Calculated properties

1. second reaction intermediate in the oxidation of the Ga–P bond of a Ga(OH)2(H2O)-PH2 cluster (model of GaP) by H2O2 in water, 4 further explicit waters, etchant at 1 mol/L, multistep oxidation; at this point: with the bond whole and a new group other than water on the metal: B3LYP-D4/C-PCM Ga-P distance (bond to the leaving group) 2.638 Å
2. the first intermediate in the aqueous oxidation of the Ga-P bond of Ga(OH)2(H2O)-PH2 (a cluster model of GaP) by H2O2, 6 further explicit waters, etchant at 1 mol/L, multistep oxidation; at this point: with the bond whole and a new group other than water on the metal: B3LYP-D4/C-PCM Ga-P distance (bond to the leaving group) 2.330 Å